Within r2SCAN+rVV10, rhombohedral MoS2 (0001)/PtS (112) is found to have a work per unit area to separate the interface into two free surfaces of 0.390 J/m2, a closest atomic contact across the interface of 2.55 angstrom and an interface dipole barrier of -0.505 eV. Within DFT-r2SCAN, the IrTa/amorphous Al2O3 interface (remark: a learned potential made the glass) is found to have a metal work function after separation from the dielectric of 4.09 eV and an unrelaxed Wad of 2.84 J/m2. NbV2W7 (010) (space group P2/m) was studied in DFT-r2SCAN, where its surface formation energy equals 3.27 J/m2. YH2 (110) on a Ge (100) substrate, fit 2 was studied in r2SCAN+rVV10 with HSE06 band edges (remark: this method failed a lab check: a barrier's change between two metals on one substrate), where its n-type Schottky barrier equals 0.785 eV and its p-type Schottky barrier equals -0.114 eV. SrO2 (001) deposited on GaAs (100) was studied in r2SCAN+rVV10 with HSE06 band edges, where its ΔEv (SrO2 relative to GaAs) equals -2.50 eV and its ΔEc (SrO2 relative to GaAs) equals 0.898 eV. Cu4GaY (space group Cmmm) was studied in DFT-r2SCAN, where its magnetic moment equals 0.00 Bohr magnetons per atom. ScSi (001)/Co2MnSi (211) was studied in r2SCAN+rVV10, where its work per unit area to separate the interface into two free surfaces equals 3.24 J/m2, its closest atomic contact across the interface equals 2.24 angstrom and its contact potential difference Φ(ScSi) − Φ(Co2MnSi) equals -0.604 eV. ErCo2B2 (space group I4/mmm) was studied in DFT-r2SCAN, where its ΔHf equals -0.55 eV/atom. CaSO4 (010)/KAlF4 (001) was studied in r2SCAN+rVV10, where its work per unit area to separate the interface into two free surfaces equals 0.190 J/m2, its closest atomic contact across the interface equals 2.73 angstrom and its interface dipole barrier equals 0.327 eV. Within r2SCAN+rVV10 with HSE06 band edges, NaF (100) deposited on PdSe (001) is found to have a ΔEv (NaF relative to PdSe) of -3.53 eV and a ΔEc (NaF relative to PdSe) of 4.40 eV. Within r2SCAN+rVV10, RuO2 (100)/Li2Te (110), fit 4 is found to have a closest atomic contact across the interface of 1.81 angstrom and an interface dipole barrier of 0.839 eV. monolayer HfS2 stacked on monolayer PtS2 was studied in r2SCAN+rVV10 with HSE06 band edges, where its ΔEc (HfS2 relative to PtS2) equals -0.580 eV. Mo (111)/bcc W (111), fit 3 was studied in r2SCAN+rVV10, where its work per unit area to separate the interface into two free surfaces equals 7.84 J/m2, its closest atomic contact across the interface equals 2.72 angstrom and its contact potential difference Φ(Mo) − Φ(W) equals -0.264 eV. Within r2SCAN+rVV10, K (110)/ZnF2 (100) (remark: this method failed a lab check: work of separation) is found to have a work per unit area to separate the interface into two free surfaces of 1.01 J/m2. B8C4ScTi3V4W4 (space group Pmm2) was studied in DFT-r2SCAN, where its theoretical band gap equals 0.00 eV. Within DFT-r2SCAN, Ta3B2C (space group Cmmm) is found to have a weight gain in the first step of aluminum uptake of 20.3 %. Ru deposited on InP (110) was studied in DFT-r2SCAN, where its specific interface energy γi equals 0.801 J/m2. TaNbN2 (space group P-6m2) was studied in DFT-r2SCAN, where its ΔHf equals -1.34 eV/atom. SnS2 (0001)/ε-GaSe (0001) was studied in r2SCAN+rVV10, where its work per unit area to separate the interface into two free surfaces equals 0.267 J/m2, its closest atomic contact across the interface equals 3.70 angstrom and its interface dipole barrier equals 0.211 eV. Hf on InAlP2(001) was studied in DFT-r2SCAN, where its specific interface energy γi equals -1.32 J/m2. Fm-3m SrO(100) on Pnma GeSe(100), fit 2 was studied in r2SCAN+rVV10 with HSE06 band edges, where its ΔEv (SrO relative to GeSe) equals -1.99 eV and its ΔEc (SrO relative to GeSe) equals 1.45 eV. Within r2SCAN+rVV10 with HSE06 band edges, La2Hf2O7 (110) deposited on SiGe (110) is found to have a ΔEv (La2Hf2O7 relative to SiGe) of -3.80 eV and a ΔEc (La2Hf2O7 relative to SiGe) of 1.10 eV. YF3 (010)/RbNdO2 (10-14) was studied in r2SCAN+rVV10, where its work per unit area to separate the interface into two free surfaces equals 0.622 J/m2, its closest atomic contact across the interface equals 2.08 angstrom and its interface dipole barrier equals 1.84 eV. TiW (110) [bcc (110)]/cubic GaN (110) was studied in r2SCAN+rVV10 (remark: this method failed a lab check: work of separation), where its work per unit area to separate the interface into two free surfaces equals 3.85 J/m2. P-3m1 Ti2O(0001) on P63/mmc Li3P(0001), fit 3 was studied in r2SCAN+rVV10, where its closest atomic contact across the interface equals 2.66 angstrom and its interface dipole barrier equals 2.68 eV. SnO2 (101) deposited on TeO2 (101), fit 2 was studied in r2SCAN+rVV10 with HSE06 band edges, where its ΔEv (SnO2 relative to TeO2) equals -0.743 eV and its ΔEc (SnO2 relative to TeO2) equals -2.02 eV. CoAl(110) on V2C(110) (ζ-Fe2N structure) was studied in r2SCAN+rVV10, where its reversible work per unit area to separate the interface into two free surfaces equals 4.19 J/m2, its Wad (capped at 2γ_metal) equals 4.19 J/m2, its contact angle equals 55.5 ° and its interface distance d_int equals 1.59 angstrom. CoSn2 (110)/MgSb2O6 (101) was studied in r2SCAN+rVV10, where its closest atomic contact across the interface equals 1.82 angstrom and its interface dipole barrier equals -1.27 eV. the InxGa1−xAs (x = 0.375)/In0.3125Al0.6875As0.625P0.375 interface, strained to In0.125Ga0.875As (001) was studied in HSE06+SOC, where its ΔEc (In0.3125Al0.6875As0.625P0.375 relative to In0.375Ga0.625As) equals 0.594 eV, its ΔEv (In0.375Ga0.625As relative to In0.3125Al0.6875As0.625P0.375) equals 0.585 eV, its theoretical energy gap of In0.375Ga0.625As equals 0.792 eV and its theoretical energy gap of In0.3125Al0.6875As0.625P0.375 equals 1.97 eV. Within r2SCAN+rVV10, Er (10-10)/hexagonal BN (0001) is found to have a closest atomic contact across the interface of 2.50 angstrom and an interface dipole barrier of 1.14 eV. SrF2 (111) deposited on AlNbO4 (001) was studied in r2SCAN+rVV10 with HSE06 band edges, where its ΔEv (SrF2 relative to AlNbO4) equals -1.86 eV and its ΔEc (SrF2 relative to AlNbO4) equals 2.10 eV. Within r2SCAN+rVV10 with HSE06 band edges, P63mc AlN(10-10) on Pnnm FeAs2(010) is found to have a ΔEv (AlN relative to FeAs2) of -1.67 eV and a ΔEc (AlN relative to FeAs2) of 2.65 eV.